r2SCAN on r2SCAN+rVV10 geometries predicts that a surface Ir atom (bonded to 9 Ir, and to Cl and Ta of the adsorbate; 0.1 Å above the adsorbate-free surface's top heavy atom; one of 2 alike) beside the adsorbed product of the step TaCl5 → TaCl4* + Cl* on adsorbate-free Ir (111) facet (coverage = 0.98/nm2) (remark: the product may have lower forms) has an Ir Bader charge (ground state) of -0.06 e, a final-state Bader charge of Ir, including the core-hole charge of -0.20 e and an initial-state Ir 4f7/2 CLS range over like atoms (max − min) of 0.05 eV. HSE06 on r2SCAN geometries gives an O atom (bonded to 1 In, 2 Ga and 1 Zn; 2.96 Å from the defect) at interstitial H (charge -1; as H on metal; nearest metals Zn at 1.7 Å, In at 2.0 Å, Zn at 2.1 Å, Ga at 2.7 Å and Ga at 3.4 Å) in non-crystalline InGaZnO4 formed by cooling at 270 kelvin per picosecond (remark: such values missed their lab check; a learned potential made the glass; usually not the lowest form at this charge) a ¹⁷O quadrupolar coupling constant C_Q of -3.44 MHz. PBEsol predicts that rutile-type TiO2 with 2 substitutional Ga on the Ti sublattice and 1 vacancy on the O sublattice per 8-formula-unit cell (most stable configuration found, (101)-oriented film pseudomorphic on IrO2, P1 symmetry) (remark: not checked against measurements; for one orientation of the dopants) has a min. optical phonon freq. at Γ (23 atoms/cell, no NAC) of 65 cm^-1 and a Gamma-point frequency of the top optical branch (23-atom cell, nonanalytic term omitted) of 838 cm^-1. r2SCAN predicts that an O atom (bonded to 1 In and 2 Ga; 2.68 Å from the defect) at interstitial H (charge +1; as a hydroxyl; nearest metals Zn at 2.4 Å, In at 2.6 Å, In at 2.6 Å, Ga at 2.9 Å and Ga at 3.0 Å) in amorphous In-Ga-Zn oxide (In:Ga:Zn = 1:2:1) (remark: such values missed their lab check; a learned potential made the glass) has a ¹⁷O quadrupolar coupling constant C_Q of 5.50 MHz and a quadrupolar asymmetry parameter η_Q of 0.39. PBEsol + non-self-consistent spin-orbit coupling on rescaled r2SCAN geometries predicts that a free-standing 0.71 nm thick (111) film of Au (Fm-3m) (3 atomic layers, 300 K, current along [10-1]) (remark: not checked against measurements) has a conductance per unit width in the ballistic limit of 9.14 G₀/nm, a conductance per unit cross-section in the ballistic limit of 1.00 ×10¹⁵ S/m², a ballistic conductance per unit area normalised by its bulk value of 1.09 and a fraction of bulk conductivity at the same constant scattering time of 1.06. r2SCAN+rVV10 predicts that cubic zinc-blende (F-43m) Al0.83Sc0.17N with 12.5% O on the anion sublattice and compensating cation vacancies on 4.17% of cation sites (stress-free, Al38Sc8N42O6 SQS supercell, one configuration) has a volume per cation of 21.73 Å3. PBEsol on r2SCAN+rVV10 geometries gives rutile-type TiO2 with 1 substitutional Mg on the Ti sublattice and 1 vacancy on the O sublattice per 8-formula-unit cell (most energetically favorable configuration examined, (101) film epitaxially constrained to the MoO2 lattice, symmetry P1, ideal rutile parent-cell axes) (remark: not checked against measurements; for one orientation of the dopants) an avg. Mg Born effective charge (BEC, aa component) of 2.31 e, a mean Mg BEC along b of 2.33 e, an average Born effective charge of Mg along the c axis of 2.40 e, an avg. Ti Born effective charge (BEC, aa component) of 5.03 e, a mean Ti BEC along b of 5.17 e and an average Born effective charge of Ti along the c axis of 6.30 e. RPBE + Boltzmann transport with electron-phonon scattering predicts that L12 Mg3In (remark: the same calculation in r2SCAN missed its lab check on Hall coefficients for a constant mean free path; may not be converged; the functionals disagree on the Hall coefficient's sign) has a normal Hall coefficient at 295 K (low field, negative for n-type conduction) of -0.147 ×10⁻¹⁰ m³/C and a Hall mobility limited by electron-phonon scattering at T = 295 K of 2.4 cm²/(V s). r2SCAN gives GaN (P63mc) (wurtzite structure, in shear on (0001) along [2-1-10], other stresses relaxed) a deformation energy (21% strain in shear) of 141.5 meV per atom, a deformation energy (24.5% strain in shear) of 187.4 meV per atom, a deformation energy (28% strain in shear) of 236.6 meV per atom, a deformation energy (31.5% strain in shear) of 287.6 meV per atom and a deformation energy (35% strain in shear) of 338.6 meV per atom. PBEsol on rescaled r2SCAN geometries predicts that a freestanding 1.77-nm-thick (001)-oriented thin film of niobium monoarsenide (I4_1md) (12-atomic-layer slab, asymmetric termination, ordered O adsorption on the Nb-terminated top side at a coverage of 8.3 × 10¹⁴ atoms/cm²) (remark: not checked against measurements) has an E_ads per O atom (vs. ½ O2, negative = exothermic, ZPE excluded) of -4.14 eV. ωB97M-V//r2SCAN+rVV10 predicts that the reaction O-GaMe2* + O → O-GaMe(CH2)* + OH (hydrogen abstraction by a radical; following O-H* + GaMe3 → O-GaMe2* + CH4; the grafted Ga is bonded to one O and one OH of the surface) on hydroxylated β-Ga2O3(010), with 5.8 terminal OH and 5.8 bridging OH per nm² (1.37 nm² cell) (remark: not checked against measurements; a spin crossing wasn't calculated; its electronic state is in doubt) has a barrier for the back reaction of the adsorbed products of 0.73 eV and an energetic span δE, max(E_j − E_i) with state j after state i, desorption included of 0.44 eV. r2SCAN+rVV10 gives the band of the Hf-N stretch of N bonded to two C and Hf (mixed with the rock of CH3 bonded to C; skeletal bend at N bonded to two C and Hf; the highest in wavenumber of 3 such; one mode per cell) at the reacting site after the step O-H* + Hf(NEtMe)4 → O-Hf(NEtMe)3* + HNEtMe on α-cristobalite SiO2(101) with 4.9 single silanols per nm² (1.6 nm² cell) (remark: such values missed their lab check in r2SCAN+rVV10; the product may have lower forms) a harmonic normal-mode frequency of 570 cm^-1 and a harmonic frequency with H replaced by D of 495 cm^-1. r2SCAN+rVV10 predicts that Er-doped antipolar orthorhombic Pbca Hf0.5Zr0.5O2 with 6.25% Er on the cation sites and 1.56% charge-compensating O vacancies on the O sites (stress-free, Hf15Zr15Er2O63 SQS supercell, one configuration) has an effective coordination number of Er of 6.4, a mean bond length at Er sites of 2.246 Å, an effective coordination number of Hf of 6.8, a mean bond length at Hf sites of 2.133 Å, an effective coordination number of Zr of 6.7 and a mean bond length at Zr sites of 2.146 Å. r2SCAN gives Nb at the Σ13 (510) symmetric tilt grain boundary about [001] in bcc Mo (solute swapped for a Mo atom 2.2 Å from the plane of the boundary, one per 0.76 nm² of boundary area) (remark: this method missed its lab check) an impurity segregation energy with respect to the substitutional position in bulk Mo (negative = attractive) of 0.00 eV. r2SCAN-D4//ωB97X-D3(BJ) predicts that gaseous TaI2⁻ (triplet, anion of: tantalum diiodide) (remark: the singlet is spin-contaminated, so the true gap is probably about twice this; a ground state's spin is unsure) has a singlet energy relative to the triplet (without ZPE) of -0.01 eV. scalar-relativistic MP2 predicts that a pair of neutral Ni and Lu atoms in vacuum (pair energy minus the sum of the isolated-atom energies, lowest state found) (remark: not checked against measurements; less sure, as one determinant describes the pair poorly) has an interaction energy at a separation of 1 Å of 124.7 eV, an interaction energy at a separation of 1.1 Å of 73.04 eV and an interaction energy at a separation of 1.2 Å of 41.82 eV. r2SCAN molecular dynamics predicts that the recoil ejection of OH from the surface of aminated monoclinic HfO2(001), with 3.8 bridging NH2 and 3.8 bridging OH per nm² (one run with OH recoiling as a unit at an initial 8.422 eV along the outward normal, bound to the surface by 2 O–Hf bonds, its O starting 1.69 Å below the uppermost atom, 1.06 nm² supercell at 0 K) has a max. displacement in the slab as the OH group gets clear of 0.93 Å. a mean-field microkinetic model on RPBE//rev-vdW-DF2 (worse than guessing on published processes) predicts that thermal ALD of WSi2 on Si-terminated tetragonal WSi2(112) from W(C6H6)2, then SiHCl3, then H2 (doses: 10 Pa for 2 s then 100 Pa for 10 s then 100 Pa for 10 s, with 5 s purges) (remark: this model missed its lab check; the model has no sink for the precursor's carbon, so any that stays limits growth; some by-products' volatility is assumed; no growth of WSi2; that may be false, as this functional puts deposition too far uphill; not yet steady) has a net Si deposition per ALD cycle at 400 °C of 0.00 atoms/nm² and a net W deposition per ALD cycle at 400 °C of 0.013 atoms/nm². optB88-vdW//rev-vdW-DF2 predicts that atomic P adlayer on Si-terminated Mo5Si3(110) (in-plane cell area 1.01 nm²) (remark: not checked against measurements; lies above a mixture of thinner and denser layers in rev-vdW-DF2) has an average formation energy per adsorbate at a coverage of 9.9 nm⁻², relative to gas-phase PH3 and H2 of -0.62 eV. B2GP-PLYP-D3(BJ)//ωB97X-D3(BJ) gives the gas-phase dissociative ionization e⁻ + TeCl(SMe) → Te(SMe) + Cl⁺ + 2 e⁻ (remark: not checked against measurements) a 0 K thermochemical limit for the reaction of 15.43 eV. ωB97M-V//ωB97X-D3(BJ) predicts that gaseous SbH2(NHMe) (name: dihydrido(methylamido)antimony) (remark: not checked against measurements) has a VIE of 8.87 eV and an adiabatic ionization energy of 8.08 eV. harmonic transition-state theory on RPBE//rev-vdW-DF2 gives the reaction Al(N(CH3)2)* + H* → Al* + HN(CH3)2* on Al/Sc-terminated Al3Sc(111) (remark: the saddle is only one stage's, and another may be higher; a lower path, on which other bonds change too, may exist; DFT didn't follow the whole path) a lg(k_f/s⁻¹) at 200 °C, site-normalised, unit coverages of -4.9, a lg(k_f/s⁻¹) at 300 °C, site-normalised, unit coverages of -1.8, a lg(k_f/s⁻¹) at 400 °C, site-normalised, unit coverages of 0.4 and a log₁₀(k_−1/s⁻¹), reverse step, per site with θ = 1 for each reacting adsorbate, T = 300 °C of 3.0. LDA on r2SCAN+rVV10 geometries predicts that substitutional Sc on the Ga site at the 180° domain wall lying in the (10-10) plane of wurtzite GaN (IDB* (zigzag) domain wall, total defect charge q = 0, one per 99 Å² of wall area) (remark: not checked against measurements) has a binding energy of the defect to the domain wall, positive for attraction of 0.138 eV and an absolute value of the defect energy difference between the two domains of 0.000 eV. a collision-limit estimate on ωB97M-V//PBE0-D3(BJ) gives the gas-phase reaction TiF4 → TiF3 + F (remark: not checked against measurements) an upper-limit estimate of log10(k_∞ / s⁻¹) at T = 200 °C of -41.8, an upper-limit estimate of log10(k_∞ / s⁻¹) at T = 300 °C of -31.4 and an upper-limit estimate of log10(k_∞ / s⁻¹) at T = 400 °C of -24.1. HSE06 gives rhodium substituting for silicon in zincblende Ge0.5Si0.5 (F-43m) (remark: unreliable, as a larger cell changes the relaxation energy greatly) a mean energy of the phonons coupled to electron capture by a center of charge +1 of 30 meV. RPBE + defect scattering theory gives the carbon interstitial in PtAl (P2_13) (remark: not checked against measurements; only the initial slope, as a whole at.% may add far less) a residual resistivity increase per at.% of defects, dilute limit of 87.2 μΩ cm per at.%. PBEsol ΔSCF on r2SCAN+rVV10 geometries gives a surface Al atom (bonded to 3 O, and to N of the adsorbate; 0.4 Å above the adsorbate-free surface's top heavy atom) beside intact adsorbed SiMe3(NMe2) on clean α-Al2O3(0001) (coverage = 0.73/nm2) (remark: its lab check passed, but had no case like this) an Al 2p3/2 binding energy shift relative to the substrate peak of -0.44 eV. DD-r2SCAN predicts that Cu on Ga's site in CuAu-I ordered InGaAs2 (P-4m2) (an ordered alloy, in its lowest form at each charge) (remark: not checked against measurements) has an Ω_rel for q = -2 with E_F at the valence-band maximum of -4.5 Å3, a relaxation volume in charge state -2 with the Fermi level at the conduction band minimum of -36.4 Å3, a formation energy shift per percent of tensile biaxial (001) strain, q = -2, at E_F = E_V of 80 meV/% and a dE_f/dε under uniaxial stress ∥ [100] (tetragonal setting, tensile ε > 0, charge state -2, E_F = E_VBM) of 39 meV/%. r2SCAN predicts that LN (R3c) (LiNbO3-type phase, under pure shear stress on (0001) along [-1100]) has a strain perpendicular to the slip plane at a shear strain of 1.4% of 0.0 %, a strain perpendicular to the slip plane at a shear strain of 3.5% of 0.1 %, a strain perpendicular to the slip plane at a shear strain of 7% of 0.4 %, a strain perpendicular to the slip plane at a shear strain of 10.5% of 0.9 %, a strain perpendicular to the slip plane at a shear strain of 14% of 1.6 % and a strain perpendicular to the slip plane at a shear strain of 17.5% of 2.6 %. PBEsol gives Zr substituting for Al at the Σ9 (221)[1-10] symmetric tilt grain boundary in CsCl-type NiAl (one zirconium atom for every 0.25 nm² of grain boundary, elongated normal to it at 0 K with transverse dimensions constrained, 56-site bicrystal of least width 4.0 Å, boundaries separated by 14 Å, strain based on the clean bicrystal's length, positive values tensile) (remark: a lower structure of the boundary may exist; not fully relaxed) a normal component of stress at 25.5% extension of 13.9 GPa and a normal component of stress at 27% extension of 13.6 GPa. HSE06 predicts that interstitial Ni in GeAsSe (Pnna) (remark: a lower state may be missing; a further charge may be stable; this method missed its lab check) has a lower limit of the stable charge states of 0.00 e. r2SCAN+rVV10//rev-vdW-DF2 gives the reaction Ni(dmap)2* + H* → Ni(dmap)* + Hdmap* on Ni-terminated δ-Ni2Si(100) (axes b < a < c) (Hdmap: 1-dimethylamino-2-propanol, dmap: 1-dimethylamino-2-propoxide) (remark: the same calculation in rev-vdW-DF2 missed its lab check; may include the slab's own magnetism; a lower path, on which other bonds change too, may exist; only an estimate, as no saddle converged) an E_TS − E_IS, with the reactants adsorbed separately as the initial state of 0.88 eV.